First-principles data

We ran r2SCAN meta-GGA on Pb substituting for Ga in Nb2GaC (R-3m) (1 in 7) and found that its lattice constant a is 3.164 Å, its lattice constant c is 20.68 Å, its mean distance from the doped site to its 12 nearest neighbours is 3.105 Å and its change in volume per atom is 2.251 %.